Computed values

Calculations on the Rh + In system (two neutral atoms in free space) (for the lowest-energy unrestricted determinant found) with scalar-relativistic r2SCAN yield a net number of unpaired electrons at 1.5 Å of 0.00, a net number of unpaired electrons at 1.6 Å of 0.00, a net number of unpaired electrons at 1.8 Å of 0.00 and a net number of unpaired electrons at 2.2 Å of 2.

Calculations on the Nb + Ir system (two neutral atoms in free space) (for the lowest-energy unrestricted determinant found) with scalar-relativistic PBE0 (remark: unlike r2SCAN's) yield a net number of unpaired electrons at 0.35 Å of 2, a net number of unpaired electrons at 0.6 Å of 2 and a net number of unpaired electrons at 1.2 Å of 2.